Computed values

- SnMoO3F2 (P1): r²SCAN with independent particles and HSE06's gap, at 589 nm birefringence at 589 nm, if that lies below the direct gap 0.285, refractive index at 589 nm, if that lies below the direct gap 2.17
- Cs3Sb2Br9 (P-3m1): r²SCAN+rVV10 with independent particles and HSE06's gap, at 589 nm birefringence at 589 nm, if that lies below the direct gap 0.019, refractive index at 589 nm, if that lies below the direct gap 2.44
- YSBr (#59): r²SCAN with independent particles and HSE06's gap, at 589 nm birefringence at 589 nm, if that lies below the direct gap 0.139, refractive index at 589 nm, if that lies below the direct gap 2.12
- BaLiBS3 (#14): r²SCAN+rVV10 with independent particles and HSE06's gap, at 589 nm birefringence at 589 nm, if that lies below the direct gap 0.251, refractive index at 589 nm, if that lies below the direct gap 2.23
- NbBa2KS4F2 (#2): r²SCAN+rVV10 with independent particles and HSE06's gap, at 589 nm birefringence at 589 nm, if that lies below the direct gap 0.106, refractive index at 589 nm, if that lies below the direct gap 2.15
- Li2Ge3ON4 (#29): r²SCAN+rVV10 with independent particles and HSE06's gap, at 589 nm birefringence at 589 nm, if that lies below the direct gap 0.025, refractive index at 589 nm, if that lies below the direct gap 2.08
- NaSbBr4 (#52): r²SCAN+rVV10 with independent particles and HSE06's gap, at 589 nm birefringence at 589 nm, if that lies below the direct gap 0.100, refractive index at 589 nm, if that lies below the direct gap 2.31
- TiSrCl6 (#84): r²SCAN+rVV10 with independent particles and HSE06's gap, at 589 nm birefringence at 589 nm, if that lies below the direct gap 0.041, refractive index at 589 nm, if that lies below the direct gap 2.01
- Sn2K2Ge2O7 (#164): r²SCAN with independent particles and HSE06's gap, at 589 nm birefringence at 589 nm, if that lies below the direct gap 0.144, refractive index at 589 nm, if that lies below the direct gap 1.97
- RbBr2Cl (#160): r²SCAN+rVV10 with independent particles and HSE06's gap, at 589 nm birefringence at 589 nm, if that lies below the direct gap 1.106
- AgScS2 (Pnma): r²SCAN with independent particles and HSE06's gap, at 589 nm birefringence at 589 nm, if that lies below the direct gap 0.114, refractive index at 589 nm, if that lies below the direct gap 2.94
- valentinite (antimony trioxide): r²SCAN with independent particles and HSE06's gap, at 589 nm birefringence at 589 nm, if that lies below the direct gap 0.177, refractive index at 589 nm, if that lies below the direct gap 2.25
- BaLi2S2 (#139): r²SCAN+rVV10 with independent particles and HSE06's gap, at 589 nm birefringence at 589 nm, if that lies below the direct gap 0.012, refractive index at 589 nm, if that lies below the direct gap 2.23
- Ba3GeS5 (#62): r²SCAN+rVV10 with independent particles and HSE06's gap, at 589 nm birefringence at 589 nm, if that lies below the direct gap 0.049, refractive index at 589 nm, if that lies below the direct gap 2.33
- CuNaCO3 (#62): r²SCAN+rVV10 with independent particles and HSE06's gap, at 589 nm birefringence at 589 nm, if that lies below the direct gap 0.297, refractive index at 589 nm, if that lies below the direct gap 1.91
- YLiS2 (#166): r²SCAN with independent particles and HSE06's gap, at 589 nm birefringence at 589 nm, if that lies below the direct gap 0.102, refractive index at 589 nm, if that lies below the direct gap 2.41
- Sr4LiB3N6 (#229): r²SCAN with independent particles and HSE06's gap, at 589 nm birefringence at 589 nm, if that lies below the direct gap 0.000, refractive index at 589 nm, if that lies below the direct gap 2.03
- cubic perovskite AgMgF3 (Pm-3m): r²SCAN with independent particles and HSE06's gap, at 589 nm birefringence at 589 nm, if that lies below the direct gap 0.000, refractive index at 589 nm, if that lies below the direct gap 1.58
- ScCl3 (R-3): r²SCAN+rVV10 with independent particles and HSE06's gap, at 589 nm birefringence at 589 nm, if that lies below the direct gap 0.042, refractive index at 589 nm, if that lies below the direct gap 1.88
- antifluorite potassium oxide (#225): r²SCAN with independent particles and HSE06's gap, at 589 nm birefringence at 589 nm, if that lies below the direct gap 0.000, refractive index at 589 nm, if that lies below the direct gap 1.75
- Na4TiS4 (Pnma): r²SCAN+rVV10 with independent particles and HSE06's gap, at 589 nm birefringence at 589 nm, if that lies below the direct gap 0.048, refractive index at 589 nm, if that lies below the direct gap 2.17
- Sr2Sb2O2S3 (#15): r²SCAN+rVV10 with independent particles and HSE06's gap, at 589 nm birefringence at 589 nm, if that lies below the direct gap 1.163, refractive index at 589 nm, if that lies below the direct gap 3.04
- Hg3TiMoO2F8 (P1): r²SCAN with independent particles and HSE06's gap, at 589 nm birefringence at 589 nm, if that lies below the direct gap 0.672, refractive index at 589 nm, if that lies below the direct gap 2.08
- CsBrCl4 (#2): r²SCAN+rVV10 with independent particles and HSE06's gap, at 589 nm birefringence at 589 nm, if that lies below the direct gap 0.784, refractive index at 589 nm, if that lies below the direct gap 2.06
- Ra3B2Se6 (#167): r²SCAN+rVV10 with independent particles and HSE06's gap, at 589 nm birefringence at 589 nm, if that lies below the direct gap 0.402, refractive index at 589 nm, if that lies below the direct gap 2.30
- ZnCuKS2 (#119): r²SCAN+rVV10 with independent particles and HSE06's gap, at 589 nm birefringence at 589 nm, if that lies below the direct gap 0.065, refractive index at 589 nm, if that lies below the direct gap 2.36